Calculated properties

* defect complex of an oxygen vacancy and an added fluorine atom near the a-Al<sub>2</sub>O<sub>3</sub>/a-In<sub>3</sub>GaZn<sub>2</sub>O<sub>8</sub> heterointerface, 6.7 Å into the amorphous In3GaZn2O8 from interface 2: hybrid DFT (HSE06) (remark: one site in one model; the defect moves or rebonds away from this site; a lower structure may be missing; includes a wider rearrangement of the stack; its depth differs with its charge; not checked against measurements) binding energy (positive if bound) relative to interstitial F 5.9 Å into the amorphous In<sub>3</sub>GaZn<sub>2</sub>O<sub>8</sub>, Fermi level at the VBM of amorphous In<sub>3</sub>GaZn<sub>2</sub>O<sub>8</sub> 0.42 eV, binding energy (positive if bound) relative to interstitial F 5.9 Å into the amorphous In<sub>3</sub>GaZn<sub>2</sub>O<sub>8</sub>, Fermi level at mid-gap of amorphous In<sub>3</sub>GaZn<sub>2</sub>O<sub>8</sub> 0.42 eV, binding energy of F relative to interstitial F at 5.9 Å into the amorphous In<sub>3</sub>GaZn<sub>2</sub>O<sub>8</sub>, positive for bound, E<sub>F</sub> at the a-In<sub>3</sub>GaZn<sub>2</sub>O<sub>8</sub> CBM 0.42 eV